Task: estimate the HISS result for V_O defect in the interface region of a-Al2O3 on a-InGa3Zn2O8 (0.3 Å into the amorphous InGa3Zn2O8 from interface 1, total charge +2, reaction: H in the O vacancy + H on a nearby anion → the vacancy + H2) (remark: one path at one site in one model; not checked against measurements).
Answer: forward barrier 2.16 eV, reverse barrier 0.74 eV and reaction energy (final less initial state) 1.41 eV